With r2SCAN+rVV10, we obtain for a Cl atom (in a molecule with no bond to the surface; bonded to 2 F) of intact adsorbed ClF3 on monoclinic HfO₂(-111) fluorinated to 18.3 F atoms/nm² (surface coverage 0.76 nm⁻²) (remark: the surface is metastable, as it has a lower form; partly dissociated, with a bond stretched by over 18%; a bond of the surface opens) a length of the shortest chlorine–fluorine bond of 1.60 Å, a longest Cl–F bond length of 1.63 Å and a height above the topmost non-hydrogen atom of the adsorbate-free surface of 1.2 Å.